Sb2Se3 [P21/m], holes
functional: HSE06 + SOC
maximum PF/τ at 300 K: 6.0 ×10¹⁰ W/(m K² s)
maximum PF/τ at 600 K: 14 ×10¹⁰ W/(m K² s)
maximum PF/τ at 900 K: 24 ×10¹⁰ W/(m K² s)

Ca2Rh3IrSn4 [P-4m2]
functional: r²SCAN
unsigned quadrupole coupling constant (QCC) of Ir: 173 MHz
position of the highest-frequency peak in the iridium NQR spectrum: 86.6 MHz

Au2RhBa8 [C2/m]
functional: r²SCAN+rVV10
ρλ along the worst axis: 54.1 ×10⁻¹⁶ Ω m²
spin polarization of the current: 0.0 %

Cu2Ba2O5 [Pna2_1]
functional: r²SCAN + SOC
remark: The undoped crystal's own electrons and holes change the coefficient by 10 μV/K or more up to 10¹⁹ per cm³ at 900 K, and the second set's often at heavier doping and lower temperature too. Those values, of which some even have their sign reversed, hang on the gap, and on giving electrons and holes the same relaxation time. r2SCAN usually makes a gap too narrow; The holes are so heavy that they may hop rather than move in bands, which the calculation assumes
thermopower S (undoped, a direction, 600 K): -1046 uV/K
S_b (undoped, 900 K): 139 uV/K

TiWCr [I4mm]
functional: r²SCAN
site-averaged Cr spin moment (incl. induced contributions): 0.21 μ_B

Cu4Pt5Fe [P4/mmm]
functional: r²SCAN + SOC
orbital magnetic moment of iron with spins along c: 0.053 μ_B
Fe orbital magnetic moment (spin quantization axis along a): 0.057 μ_B

a-Fe0.73B0.18Ni0.09
functional: r²SCAN
remark: a learned potential made the glass
Young's modulus (Y): 154.546 GPa

NbGaBa2O6 [Fm-3m], W(Nb) defect, at the defect's most favorable μ limit
functional: r²SCAN with HSE06 band edges
defect formation energy E^f for a mid-gap Fermi level: -0.64 eV